mBJ predicts that LaAuOS (No. 67) has an electron band mass of 1.68 m_e.
mBEEF gives Ag5InGe (No. 123) a density of electronic states g(E) within roughly 0.2 eV on either side of the Fermi level of 0.342 states/eV per atom.
PBEsol+SOC predicts that CsRbV2N4 (F-43m) has a K0 of 112 GPa.
DFT-PBEsol gives RbKNaSb (No. 216) (remark: doubtful) a one-third of the trace of the high-frequency dielectric tensor of 8.055 and a zero-frequency electronic refractive index (directional average) of 2.838.
DFT-PBEsol gives Tl2ZrF6 (No. 164) (remark: without LO-TO splitting) a highest Γ-point phonon frequency of 564 cm⁻¹.
vdW-DF3-opt2 gives IrGaGe (No. 216) (using the CoGaGe cell parameters) (remark: without LO-TO splitting) a highest Γ-point phonon frequency of 240 cm⁻¹.
LDA (VWN) gives In4AsP3 (No. 221) (-1% [110] uniaxial strain) a density of electronic states g(E) within roughly 0.2 eV on either side of the Fermi level of 0.584 states/eV per atom.
DFT-r2SCAN gives YScN2 (No. 156) a cell parameter a of 3.326 Å, a c of 16.29 Å, a crystal density of 5.168 g/cm³ and an average nearest-neighbor distance of 2.337 Å.
DFT-PBEsol gives Ga5N2AsSb2 (No. 8) a heat of formation of -0.08 eV/atom.
DFT (LDA) predicts that B3 AlP has an average volume per atom of 20.1 Å³ per atom.
DFT-HSE06 gives Ge3Si7 (No. 44) an average volume per atom of 20.9 Å³ per atom.
r²SCAN+SOC gives Mg6La4CdAg (No. 42) an average volume per atom of 27.5 Å³ per atom.
DFT-HSE06 gives FeSi-type RuSi (P213) (+2.25% biaxial strain in the (001) plane, other dimensions held) an average nearest-neighbor distance of 2.382 Å, a minimum first-shell distance around Ru of 2.382 Å and a d_max from Ru to its first coordination shell of 2.920 Å.
DFT-PBEsol gives Mg3GeSe4 (No. 121) (using the Mg3SnSe4 cell parameters) (remark: without LO-TO splitting) a highest Γ-point phonon frequency of 263 cm⁻¹.
r²SCAN+rVV10 predicts that SrCa2O3 (No. 164) has an electron band mass of 0.54 m_e.
DFT-r2SCAN gives Mg2Y3Ag (No. 123) a 300 K lattice-scattering resistivity in the basal plane of 47.31 uOhm cm, a ρph(300 K) along c of 55.63 uOhm cm, a λ of 0.592 and a mean free path of electrons at 300 K of 3.617 nm.
HSE06+D3(BJ) predicts that CdNS3 (No. 148) has a theoretical energy gap of 0.00 eV.
DFT-PBEsol predicts that HfTi2Pt4P4 (I-42m) has a K0 of 147 GPa.
DFT-HSE06 predicts that Mo4CuGa (No. 97) has a density of electronic states g(E) within roughly 0.2 eV on either side of the Fermi level of 0.439 states/eV per atom.
r²SCANh gives CsRbPb2STe2 (No. 8) (under +3.6% shear between [001] and [010]) a theoretical minimum direct band gap of 1.929 eV.
DFT-r2SCAN gives Ti3GaC (No. 63) (-0.8% [001] uniaxial strain) a lowest zone-center optical phonon frequency (negative if imaginary) of 139.7 cm⁻¹.
MS1 predicts that NiAl2 (No. 225) has an average volume per atom of 14.9 Å³ per atom.
DFT-PBEsol gives Ca3AgGa2 (P4/mmm) a heat of formation of -0.40 eV/atom.
DFT-PBEsol predicts that K2HgSiSe4 (No. 121) (+1.2% [001] uniaxial strain) (remark: without LO-TO splitting) has a highest Γ-point phonon frequency of 389 cm⁻¹.
OFR2 predicts that NbAu5 (No. 10) has a density of electronic states g(E) within roughly 0.4 eV on either side of the Fermi level of 0.756 states/eV per atom.
DFT-r2SCAN gives Cd2Hg2ZnS5 (No. 160) a theoretical minimum direct band gap of 0.585 eV.
DFT-r2SCAN predicts that Cd3Hg3Se2Te4 (No. 8) ([010] axis strained by +2.4%, remaining dimensions unchanged) has a strain-induced change in total energy of 3.654 meV atom⁻¹ and a stress along the uniaxial loading direction (positive for tension) of 1.447 GPa.
vdW-DF3-opt1 gives RbPbSbBr6 (No. 149) an average volume per atom of 38.1 Å³ per atom.
DFT-r2SCAN gives Ta3Ni (No. 223) an average volume per atom of 16.2 Å³ per atom.
r²SCAN+D3(BJ) gives YNiNS (No. 166) a crystal density of 4.891 g/cm³, an average nearest-neighbor distance of 2.194 Å, a cell parameter a of 3.648 Å, a c of 34.23 Å and a mean bond length between the Ni site and its 4 nearest neighbours of 2.091 Å.
DFT-HSE06 predicts that BaCa4Bi2O2 (No. 25) has a theoretical energy gap of 0.91 eV.
PET-OMat-S (machine-learned potential) predicts that Cr5NiPt2N2 (No. 139) has a heat of formation of -0.33 eV/atom.